crystal	case	theory	remark	result
fluorinated wurtzite ZnO(10-10), with 11.9 F per nm²	O atom (in ClMoO2; bonded to Mo, and to Zn of the surface) of reacted MoO2Cl2 (split into ClMoO2 (on F, O and Zn) and Cl (on Zn)), coverage 0.75 per nm²	r2SCAN ΔSCF on r2SCAN+rVV10 geometries	not checked against measurements; the surface is metastable, as it has a lower form; other products may be lower	initial-state component of the O 1s binding energy shift with respect to O bound to Mo in gaseous MoO2Cl2 0.82 eV
SiO2 on Si(001) (model 2)	O atom (bonded to 2 Si at 1.62 to 1.64 Å with an angle of 130°; 2.6 Å from the defect's centre; 0.2 Å into the Si from the interface) at interstitial H (charge 0; spin moment 1 μB; 1.9 Å into the Si from the interface) in a stack	PBEsol ΔSCF on HSE06 geometries	atoms' shifts narrowly missed their lab check; one small model of the interface	O 1s binding-energy shift excluding final-state screening, vs. the same atom with no defect -0.17 eV; core-hole screening contribution to the O 1s shift with respect to the same atom in the absence of the defect 0.06 eV
α-cristobalite SiO2(101) surface with 4.9 single silanol groups per nm²	O atom (in C4H10AlO4; bonded to 2 O) of the adsorbed product of the step O-AlMe(OiPr)* + O3 → O-Al(OiPr)(OOOMe)* (earlier: AlMe2(OiPr) monomer binds at O-H and loses Me as CH4), coverage 0.61 per nm²	r2SCAN ΔSCF on r2SCAN+rVV10 geometries	not checked against measurements; the product may have lower forms	initial-state part of the O 1s shift (relative to O bonded to 2 O in gaseous O3) -4.46 eV
clean (110) surface of InP	O atom (bonded to H and C; donating an H bond to O) of intact adsorbed acetylacetone (enol), coverage 0.68 per nm²	r2SCAN ΔSCF on r2SCAN+rVV10 geometries	not checked against measurements	initial-state part of the O 1s shift (relative to O bonded to H and C in gaseous Hacac) 1.64 eV
a-Al2O3 with OH coverage of 7.2 nm⁻²	O atom (bonded to W) of intact adsorbed WOCl4, coverage 0.90 per nm²	r2SCAN ΔSCF on r2SCAN+rVV10 geometries	not checked against measurements; one small patch, and a learned potential made the glass; the surface is metastable, as it has a lower form; a bond of the surface opens	initial-state component of the O 1s binding energy shift with respect to O bound to W in gaseous WOCl4 -1.27 eV
hydroxylated bixbyite Y2O3(111) surface with 3.1 bridging OH groups per nm²	surface O atom (bonded to Y, and to Mo of the adsorbate; 1.0 Å above the adsorbate-free surface's top heavy atom) beside the adsorbed product of the step O-H* + MoO2Cl2 → O-MoO2Cl* + HCl, coverage 0.52 per nm²	r2SCAN ΔSCF on r2SCAN+rVV10 geometries	its lab check passed, but had no case like this; the product may have lower forms	initial-state contribution to the substrate-referenced oxygen 1s binding-energy shift 2.86 eV
a-HfO2 with OH coverage of 6.7 nm⁻²	O atom (bonded to Mo) of intact adsorbed MoOCl4, coverage 0.84 per nm²	r2SCAN ΔSCF on r2SCAN+rVV10 geometries	not checked against measurements; one small patch, and a learned potential made the glass; at best metastable, as a reacted form is lower; a bond of the surface opens	initial-state component of the O 1s binding energy shift with respect to O bound to Mo in gaseous MoOCl4 -1.49 eV
bare Cu(111) surface	O atom (bonded to Mo) of intact adsorbed MoOCl4, coverage 1.14 per nm²	r2SCAN ΔSCF on r2SCAN+rVV10 geometries	not checked against measurements; at best metastable, as a reacted form is lower	initial-state part of BE(O 1s) + Φ(adsorbate-free surface) − BE(1s of Mo-bonded O in MoOCl4 gas) -1.11 eV
clean β-Si3N4(0001) surface	O atom (bonded to O, and to N of the surface) of intact adsorbed O2, coverage 0.67 per nm²	r2SCAN ΔSCF on r2SCAN+rVV10 geometries	not checked against measurements; the surface is metastable, as it has a lower form; at best metastable, as a reacted form is lower	initial-state contribution to the O 1s core-level shift relative to O bonded to 2 H in gas-phase H2O 3.91 eV
clean (100) surface of MgO	O atom (bonded to H and C, and to Mg of the surface; donating an H bond to O) of intact adsorbed acetylacetone (enol), coverage 0.71 per nm²	r2SCAN ΔSCF on r2SCAN+rVV10 geometries	at best metastable, as a reacted form is lower	initial-state contribution to the substrate-referenced oxygen 1s binding-energy shift 4.17 eV
a-InGaZnO4 with OH coverage of 6.9 nm⁻²	surface O atom (bonded to Zn, and to Mo of the adsorbate; 0.2 Å below the adsorbate-free surface's top heavy atom) beside intact adsorbed MoF6, coverage 0.86 per nm²	r2SCAN ΔSCF on r2SCAN+rVV10 geometries	its lab check passed, but had no case like this; one small patch, and a learned potential made the glass; the surface is metastable, as it has a lower form; at best metastable, as a reacted form is lower; a bond of the surface opens	initial-state contribution to the substrate-referenced oxygen 1s binding-energy shift 1.67 eV
a-SiO2/a-InGaZnO4 stack	O atom (bonded to 2 In at 1.97 to 2.01 Å and 1 Zn at 1.98 Å; 3.7 Å from the defect's centre; 1.0 Å into the amorphous InGaZnO4 from the interface) at an O vacancy with added H (charge +2; spin moment 1 μB; 1.4 Å into the amorphous InGaZnO4 from the interface) in a stack	PBEsol ΔSCF on HSE06 geometries	atoms' shifts narrowly missed their lab check; one small model of the interface; includes a wider rearrangement of the stack; atoms move off their sites; the passivant doesn't stay bonded at the defect	initial-state term of the O 1s XPS chemical shift, measured from the mean peak position within the amorphous InGaZnO4 layer of the model without the defect 0.00 eV; O 1s binding energy shift arising from final-state effects, relative to the average line inside the amorphous InGaZnO4 in the absence of the defect 0.17 eV
pristine (0001) facet of hexagonal-phase La2O3	surface O atom (bonded to 3 La, and to Hf of the adsorbate; 0.5 Å above the adsorbate-free surface's top heavy atom) beside the adsorbed product of the step HfCl4 → HfCl3* + Cl*, coverage 0.83 per nm²	r2SCAN ΔSCF on r2SCAN+rVV10 geometries	its lab check passed, but had no case like this; the substrate's O line converged slowly; the product may have lower forms	initial-state contribution to the substrate-referenced oxygen 1s binding-energy shift 0.72 eV
clean (100) surface of TiN	O atom (bonded to C and Si, and to Ti of the surface) of intact adsorbed SiMe3(OEt), coverage 0.86 per nm²	r2SCAN ΔSCF on r2SCAN+rVV10 geometries	not checked against measurements	initial-state part of the O 1s shift (relative to O bonded to C and Si in gaseous SiMe3(OEt), after adding the adsorbate-free surface's work function) 1.39 eV